Simulation summary

- In₃Al₃AsP₅ (Cm): PET-OMAD-S (machine-learned potential) B0 71 GPa
- rhombohedral In₂O₃, (0001) face, 9.8 Å thick layer: r2SCAN electron affinity (EA) 4.91 eV; vs measured: In2O3 (Ia-3): electron affinity 4.5 eV
- WMoN₂ (P6₃/mmc), neutral W monovacancy, 32-site supercell, all Δμ = 0 relative to the elemental phases: r2SCAN (remark: doubtful: it includes the strain energy of another functional's geometry) ΔEf 0.41 eV
- alpha-LiAlO2 (R-3m), (11-20) surface, 8.4 Å film: PBE0@PBE VBM depth below vacuum 7.53 eV
- LaMnAs (P4/nmm), (100) surface, 6.0 Å film: r2SCAN+rVV10 (remark: doubtful) WF 2.67 eV
- W₂Mo₂Se₅Te₃ (Cm), neutral Te on the Se site (site 1 of 5), 24-site supercell, all Δμ = 0 relative to the elemental phases: rev-vdW-DF2 ΔEf 0.76 eV
- NiFe, (001) slab, ~9 Å thick ({10-10} of the parent hexagonal lattice), outermost Fe replaced by Ru: PBEsol net magnetization 1.12 μB/atom
- GaAl (Cm), (010) face, 7.4 Å thick layer: PBEsol (remark: doubtful) DOS within ~0.2 eV of EF 0.358 states/eV per atom